DFT results

r²SCAN run on amorphous Fe0.55B0.35Cr0.1 (remark: a learned potential made the glass) finished: dens. = 6.890 g/cm3, average coordination number = 11.8, bond length averaged over all bonds = 2.385 Å, formation energy E_f = 0.00265 eV per atom
r²SCAN with HSE06's shift run on amorphous silicon oxynitride (SiO1.263N0.491) (remark: a learned potential made the glass) finished: computed optical band gap (Tauc) = 5.53 eV, n (λ = 633 nm) = 1.642
r²SCAN+rVV10 run on amorphous Ti0.59Hf0.25Zr0.1Al0.06O1.97 (remark: a learned potential made the glass) finished: dens. = 5.653 g/cm3, E = 134 GPa, cation coordination number (mean) = 5.99, bond length averaged over all bonds = 2.005 Å, formation energy E_f = -3.43 eV per atom
r²SCAN with HSE06's shift run on amorphous Zr56Ta44 oxide (remark: a learned potential made the glass) finished: computed optical band gap (Tauc) = 4.74 eV, n (λ = 633 nm) = 2.167
a learned potential run on Si–Y–Al–O–N glass (22.8 at.% Si, 11.6 at.% Y, 5.6 at.% Al, 37.2 at.% O and 22.8 at.% N) finished: dens. = 3.587 g/cm3, atomic density = 78.89 atoms/nm³, mean coordination number (CN) of cations = 4.787
r²SCAN run on amorphous Fe0.77B0.15W0.08 (remark: a learned potential made the glass) finished: dens. = 8.756 g/cm3, average coordination number = 12.4, bond length averaged over all bonds = 2.526 Å, formation energy E_f = 0.115 eV per atom
r²SCAN run on amorphous B0.42Si0.4Al0.11Zn0.07O1.66 (remark: a learned potential made the glass) finished: zero-frequency dielectric constant = 4.46
r²SCAN+rVV10 run on amorphous Y0.66Zr0.26Nb0.08O1.71 (remark: a learned potential made the glass) finished: dens. = 5.282 g/cm3, E = 120 GPa, cation coordination number (mean) = 6.42, bond length averaged over all bonds = 2.233 Å, formation energy E_f = -3.72 eV per atom